Computed values

RaCd2Bi2 [P-3m1] by PBEsol => elastic stiffness constant C33 54.27 GPa, elastic stiffness constant C44 0.40 GPa, Hill-averaged Poisson ratio 0.421
Ca2CdSe2F2 [No. 115] by PBEsol => elastic stiffness constant C33 95.78 GPa, elastic stiffness constant C44 28.12 GPa, Hill-averaged Poisson ratio 0.292, longitudinal wave velocity of the polycrystalline aggregate 4.590 km/s, transverse elastic wave velocity in the polycrystal 2.486 km/s, θD from elastic constants 307.0 K